First-principles data

r2SCAN run on trigonal Nb5Ta3N8 in P3m1 finished: unit cell dimension a = 2.948 angstrom, c-axis lattice parameter = 23.05 angstrom, crystallographic density Dx = 10.71 g/cc, avg. NN distance rNN = 2.227 angstrom
HSE06+D3(BJ) run on Hf2ZrSnS8 in P1 (remark: doubtful: it includes the strain energy of another functional's geometry) finished: energy per atom referenced to the P2 atomic arrangement = -0.444 meV/atom
AM05 run on cubic NbBaS3 in Pm-3m, (001) biaxial strain, ε∥ = +1.5%, ε⊥ = 0 finished: density of states within about 0.2 eV of the Fermi energy = 0.297 states/eV per atom, energy relative to the unstrained structure = 6.094 meV/atom, average of the two in-plane principal stresses (tension taken as positive) = 2.879 GPa
LDA run on monoclinic BiSc2SbSe6 in Cm finished: effective mass of electrons = 0.54 m_e
r2SCAN+D3(BJ) run on orthorhombic Pb2CdMgO4 in Pmm2, at the lattice parameters of MgCdSn2O4 finished: threshold energy for strong absorption (10 per micrometer) = 1.762 eV, reflectance R at λ = 589 nm = 27.28 %, 589 nm refractive index = 2.945, absorption index k at 589 nm = 0.798, 193 nm refractive index = 1.592, absorption index k at 193 nm = 1.086
HSE06+D3 run on triclinic C4H12As10S8 in P-1, under an applied pressure of 2 GPa finished: calculated direct band gap = 2.364 eV
r2SCAN run on In2SnP in P63/mmc finished: crystallographic density Dx = 6.411 g/cc, avg. NN distance rNN = 2.830 angstrom, unit cell dimension a = 3.890 angstrom, c-axis lattice parameter = 15.00 angstrom, mean distance d_avg of the 6 nearest atoms from the P site = 2.723 angstrom
LDA run on trigonal Mo2VSi2C5 in P3m1 finished: enthalpy of formation = 0.25 eV/atom
PBEsol run on rhombohedral CoGaInScO6 in R3 (remark: doubtful) finished: harmonic mean of the directional hole effective masses = 4.670 m_e
MS2 run on rhombohedral Hf3Si3N8 in R3, +1.5% biaxial strain parallel to (0001) finished: volume = 11.7 Å3/atom
r2SCAN run on monoclinic Ga2AlZn3Hf in C2/m, C2/m configuration, 67% heteroatomic pairs finished: volume = 17.7 Å3/atom
r2SCAN+SOC run on tetragonal Al2Cd2Y in I4/mmm finished: enthalpy of formation = -0.24 eV/atom
LDA run on triclinic C6H2B2Cl2O4 in P-1, under an applied pressure of 2 GPa finished: effective mass of electrons = 1.57 m_e
PET-OMat-S (machine-learned potential) run on rhombohedral AuK2Cs3P2 in R-3m finished: second-order elastic constant C44 = 5.14 GPa, VRH Poisson's ratio = 0.311, longitudinal sound velocity vl (polycrystalline) = 2.523 km/s, polycrystalline transverse sound velocity = 1.321 km/s, Debye temperature from elastic constants = 133.3 K
HLE17 run on CaO, -2.4% biaxial strain parallel to (110) finished: harmonic mean of the directional hole effective masses = 1.056 m_e
r2SCAN run on orthorhombic Ni3Ti2 in Cmcm, +2% uniaxial strain parallel to [100] finished: volume = 12.7 Å3/atom
GW (G0W0 from PBE) run on BiOF in R-3m finished: calculated direct band gap = 3.867 eV; vs measured: BiOF (P4/nmm): band gap = 3.4 eV
rVV10 run on 1T-SiTe2, -3% uniaxial strain parallel to [11-20] finished: density of states within about 0.2 eV of the Fermi energy = 0.511 states/eV per atom, mean Fermi velocity ⟨vF⟩ = 5.172 10⁵ m/s, energy relative to the unstrained structure = 3.970 meV/atom, applied uniaxial stress (σ > 0 for tension) = -1.514 GPa
HSE06+BSE run on rhombohedral HfZnO3 in R-3, at the lattice parameters of ZnTiO3 finished: binding energy E_bind of the lowest momentum-direct exciton = 0.530 eV, RI at 589 nm (incl. excitons) = 2.212
PBEsol run on cubic FeAc2NaSe6 in Fm-3m finished: density of states within about 0.2 eV of the Fermi energy = 0.775 states/eV per atom, degree of spin polarisation around EF = -42.94 %, highest spin moment of any atom = 1.787 Bohr magnetons
MS0 run on tetragonal Pd2CaSiP in I4mm, -1% uniaxial strain parallel to [100] finished: calculated band gap = 0.00 eV
CHGNet 0.3.0 (machine-learned potential) run on CeCoSi in P4/nmm, +1.5% uniaxial strain along [001], other dimensions held finished: energy relative to the unstrained structure = 0.841 meV/atom, applied uniaxial stress (σ > 0 for tension) = 0.984 GPa
LDA run on monoclinic VHfSe4 in P21/m, treated as non-magnetic (remark: doubtful: it includes the strain energy of another functional's geometry) finished: relative energy vs. FM start = 13.01 meV per V atom
HSE06 run on In2TiBr2I4 in C2/m finished: enthalpy of formation = -0.90 eV/atom